HSE06 ΔSCF on r²SCAN+rVV10 geometries run on bare amorphous InGaZnO4, surface Ga atom (bonded to 4 O, and to F of the adsorbate; 2.2 Å below the adsorbate-free surface's top heavy atom) beside intact adsorbed SiF4, coverage 0.86 per nm² (remark: its lab check passed, but had no case like this; one small patch, and a learned potential made the glass) finished: XPS chemical shift of Ga 2p3/2 from the substrate component = 0.85 eV